First-principles data

[rev-vdW-DF2] CH3_ad on the IrAl(110) facet terminated by both Al and Ir in the presence of 9.8 preadsorbed aluminum atoms per nm², surface cell area 1.02 nm² (remark: this method missed its lab check on clean surfaces; the search may have missed a lower arrangement of the layer): adsorption energy (negative if bound) = -2.88 eV, change in adsorption energy from the clean surface (positive if weaker) = -0.84 eV
[LAK on r2SCAN geometries] amorphous ternary oxide containing indium and zinc in a mole ratio of 5 to 1, O atom (bonded to 3 In and 1 Zn; 3.94 Å from the defect) at an O vacancy (charge 0; the missing O was bonded to 3 In; nearest metals In at 1.6 Å, In at 1.9 Å, In at 2.1 Å, In at 3.6 Å and In at 3.6 Å) (remark: such values missed their lab check; a learned potential made the glass): quadrupole coupling C_Q of ¹⁷O = 3.54 MHz
[PBEsol ΔSCF on r2SCAN+rVV10 geometries] bare Pnma-NiSi(010) (shortest cell edge along b), surface Ni atom (bonded to H and 5 Si, and to Si of the adsorbate; 0.2 Å above the adsorbate-free surface's top heavy atom) beside intact adsorbed SiH3(NEt2), surface coverage 0.89 nm⁻² (remark: its lab check passed, but had no case like this; the thin slab distorts; the surface is metastable, as it has a lower form; its calibration, in a metal, may not carry over): core-level Ni 2p3/2 binding energy (from the Fermi level, calibrated to one measured line) = 853.27 eV
[r2SCAN+rVV10] α-cristobalite SiO2(101) surface with 4.9 single silanol groups/nm², reaction O-SiH(NMe2)2* + OH → O-SiH(NMe2)(NMeCH2)* + H2O (hydrogen abstraction by a radical; following O-H* + SiH(NMe2)3 → O-SiH(NMe2)2* + HNMe2; the grafted Si is bonded to one O of the surface), 1.63 nm² supercell: highest occupied level of the slab (before the step, relative to vacuum) = -5.45 eV, lowest unoccupied level of the slab (before the step, relative to vacuum) = -1.02 eV, highest occupied level of the slab (after the step, with any gaseous product gone, relative to vacuum) = -3.59 eV, lowest unoccupied level of the slab (after the step, with any gaseous product gone, relative to vacuum) = -1.31 eV
[HSE] monoclinic hafnia (P2_1/c, monoclinic), F-Y pair (FO–YHf), charge -1, spin 1/2, on the O site with 3 Hf at a mean 2.08 Å, about C1 symmetry, nucleus: Hf with 6 O at 2.07 to 2.27 Å and 1 F at 2.16 Å, with the most spin (remark: hardly checked against measurements for such a metal; the orbital term is left out, and may be large; the isotropic part lacks core polarization): isotropic ¹⁷⁷Hf hyperfine coupling a = -10.6 MHz, axial ¹⁷⁷Hf hyperfine coupling b (A∥ = a + 2b) = 7.40 MHz
[r2SCAN+rVV10] hydroxylated α-Al2O3(0001), with 15.3 bridging OH per nm², band of the Hf-O stretch of O bonded to two Al and Hf (mixed with the Al-O stretch of O bonded to two Al and Hf; one mode per cell) at the reacting site after the step O-H* + HfCl4 → O-HfCl3* + HCl, 1.4 nm² cell (remark: not checked against measurements; the product may have lower forms): infrared intensity (per cell, field normal to the surface) = 120 km/mol
[GGA-PBEsol] Mo(110) with a (2×1) half-layer of O in threefold hollows, band of the up-and-down vibration of H bonded to three Mo (mixed with the in-plane vibration of H bonded to three Mo; one mode per cell) at the reacting site after the step NH3 → NH2* + H* (NH3 dissociates at a bond to H), cell area 1.1 nm² (remark: not checked against measurements; the product may have lower forms): infrared intensity (per cell, field normal to the surface) = 0.7 km/mol
[r²SCAN] amorphous ternary oxide containing gallium and zinc in a mole ratio of 1 to 1, O atom (neighbours Ga at 1.83 Å (which has 4 O), Zn at 1.91 Å (4 O), Zn at 1.94 Å (3 O); 3.03 Å from the defect) at an O vacancy (charge 0; the missing O was bonded to 1 Ga and 2 Zn; nearest metals Ga at 1.5 Å, Zn at 1.6 Å, Zn at 1.8 Å, Zn at 2.9 Å and Zn at 3.8 Å) (remark: not checked against measurements; a learned potential made the glass; with the core hole its sign may differ): initial-state O 1s binding-energy shift (relative to its element's mean in the defect-free film) = -0.75 eV, initial-state O 1s binding-energy shift (relative to the same atom without the defect) = 0.20 eV
[PBEsol on HSE06 geometries] monoclinic zirconium dioxide (P2_1/c, monoclinic), Te replacing O (TeO), charge -1, spin 1/2, on the O site with 3 Zr at a mean 2.09 Å, about C1 symmetry, nucleus: Zr with 6 O at 2.11 to 2.26 Å and 1 Te at 2.60 Å, with the most spin (remark: hardly checked against measurements for such a metal; much of the isotropic part may be the PAW potential's error; the isotropic part is numerically unsure by about 3 MHz; the orbital term is left out, and may be large; the isotropic part lacks core polarization): isotropic ⁹¹Zr hyperfine coupling a = 37.5 MHz
[r²SCAN] tungsten on the zinc site with added hydrogen near the interface of a-Al2O3 on a-InGaZn4O7, distance from interface 1 into the amorphous Al2O3: 0.0 Å (remark: one site in one model; one charge is only metastable; the passivant doesn't stay bonded at the defect; a lower electronic state wasn't relaxed; includes a wider rearrangement of the stack; its depth differs with its charge; the same calculation in HSE06 missed its lab check): transition level above valence band of amorphous InGaZn4O7 (+2/+1) = 2.87 eV
[DD-PBE0 on HSE06 geometries] GaN (gallium(III) nitride), As-Mg pair (AsN–MgGa), charge 0, spin 1/2, about C3v symmetry, nucleus: N with 3 Ga at 1.91 to 1.93 Å and 1 Mg at 2.00 Å, 3.24 Å from the atom with the most spin, mean of 3 alike: isotropic ¹⁴N hyperfine coupling a = 7.03 MHz, axial ¹⁴N hyperfine coupling b (A∥ = a + 2b) = 3.47 MHz, quadrupole coupling eQVzz/h of ¹⁴N = -1.85 MHz, net spin on the atom (in its Voronoi cell) = 0.066 electrons
[r2SCAN+rVV10] RuO4 on clean Cu(100), coverage 0.99 × 10¹⁴ cm⁻², molecular state: shortest bond from adsorbate O to surface Cu = 1.92 Å, largest change in Ru-O bond length on adsorption = 0.264 Å
[HSE06-D3//r2SCAN+rVV10] Zr(NEtMe)4 adsorbed on bare wurtzite ZnO(10-10), coverage 0.54 × 10¹⁴ cm⁻², molecular state (remark: not checked against measurements): adsorption energy (negative if bound) = -3.98 eV
[PW6B95-D3(BJ)//ωB97X-D3(BJ)] initial complex formed between Sn(OH)Cl and H2O in the gas phase before protolytic cleavage to Sn(OH)2 and HCl, total electron spin 0 (remark: not checked against measurements): enthalpy at 298 K relative to the separated reactants = -50.5 kJ/mol
[PBEsol on HSE06 geometries] HfZrO4 (Pc), W on Hf's site next to a vacancy of Hf, polar orthorhombic phase, Hf and Zr in alternate (001) planes, charge -3, spin 1/2, about C1 symmetry, nucleus: Zr with 7 O at 1.94 to 2.46 Å, 3.87 Å from the atom with the most spin: net spin on the atom (in its Voronoi cell) = 0.005 electrons
[optB88-vdW//rev-vdW-DF2] atomic H on Al–Co-terminated CoAl(110) in the presence of 3.3 adsorbed N(CH3)2 per nm², surface cell area 0.91 nm² (remark: the same calculation in rev-vdW-DF2 missed its lab check on clean surfaces): formation energy (against H2(g)) = -0.69 eV, change in adsorption energy from the clean surface (positive if weaker) = -0.01 eV
[r²SCAN] amorphous In-Ga-Zn oxide (In:Ga:Zn = 3:2:1), O atom (bonded to 2 Ga and 1 Zn at 1.81 to 2.02 Å), defect-free, quenched sample 4 (remark: such values missed their lab check; a learned potential made the glass): quadrupole coupling C_Q of ¹⁷O = 5.40 MHz, field-gradient asymmetry η = 0.14
[rev-vdW-DF2] RuCl(CO)(ads) on RuAl(110) with Al/Ru termination: shortest bond from adsorbate Ru to surface Al = 2.44 Å, shortest bond from adsorbate Ru to surface Ru = 2.68 Å, shortest bond from adsorbate C to surface Ru = 2.02 Å, shortest bond from adsorbate C to surface Al = 2.37 Å, shortest bond from adsorbate O to surface Ru = 2.24 Å, shortest bond from adsorbate Cl to surface Ru = 2.44 Å
[optB88-vdW//rev-vdW-DF2] HCOOH on Ru(10-15) with preadsorbed ethylbenzene (1.8 molecules/nm²), 1.69 nm² cell, PhEt: ethylbenzene (remark: the same calculation in rev-vdW-DF2 missed its lab check on clean surfaces; an adsorbed state may be short-lived): adsorption energy (negative if bound) = -1.27 eV
[rev-vdW-DF2] Si2Cl6 on IrSi(011) (axes b < a < c), Si termination, precovered with 5.1 F per nm², surface cell area 1.57 nm²: net Bader charge on the adsorbate = 0.10 e, work function change on adsorption = -0.40 eV, highest harmonic wavenumber of the adsorbate = 584 cm-1
[r²SCAN] amorphous In-Ga-Zn oxide (In:Ga:Zn = 2:1:3), In atom (bonded to 5 O; 3.57 Å from the defect) at an O vacancy with one H 2.2 Å away (charge -1; as H on metal; the missing O was bonded to 1 Ga and 2 Zn; the metals nearest to the vacant site are In at 1.6 Å, In at 1.8 Å, Ga at 2.5 Å, Zn at 2.6 Å and Zn at 3.2 Å) (remark: not checked against measurements; a learned potential made the glass; the structure isn't a minimum in HSE06; metals trap two of the electrons, and in HSE06 such forms are almost never as stable as charge +1; includes a lasting rearrangement of the glass; without the cell's charged background, about 0.2 eV higher per unit of positive charge; with the core hole its sign may differ): initial-state In 1s binding-energy shift (relative to its element's mean in the defect-free film) = 0.10 eV, initial-state In 1s binding-energy shift (relative to the same atom without the defect) = 0.16 eV
[r2SCAN with half a core hole] a-InGaZnO4 at a low density of 4.75 g/cm³, O atom (neighbours Ga at 1.86 Å (which has 4 O), Ga at 1.87 Å (4 O), In at 2.17 Å (5 O); 2.55 Å from the defect) at an O vacancy (charge +2; the missing O was bonded to 3 In and 1 Ga; nearest metals In at 2.0 Å, In at 2.2 Å, Ga at 2.4 Å, In at 2.8 Å and Zn at 3.6 Å), 1 eV broadening applied, energy calibrant: measured ZnO peak (remark: not checked against measurements; a learned potential made the glass; includes a lasting rearrangement of the glass): peak cross-section of the O K-edge absorption (1st of 3 peaks) = 1.20 Mb, peak cross-section of the O K-edge absorption (2nd of 3 peaks) = 1.07 Mb, peak cross-section of the O K-edge absorption (3rd of 3 peaks) = 0.54 Mb
[rev-vdW-DF2] O3 adsorbed on Rh(100) (remark: a stray imaginary mode, so a lower structure may lie near; some starts fell apart, so it may be short-lived): shortest bond from adsorbate O to surface Rh = 2.01 Å, O-O bond length within the adsorbate = 1.48 Å
[r²SCAN] Be-doped InSb (F-43m, 4.5×10²⁰ cm⁻³, 3.12% of In sites substituted), dopants: neutral and periodic, lattice: undoped r2SCAN+rVV10, site symmetry: -43m (remark: not checked against measurements): mean nearest-neighbor distance of Be = 2.515 Å, displacement of Be from the lattice site = 0.00 Å, mean nearest-neighbor distance of the replaced atom in the undoped host = 2.824 Å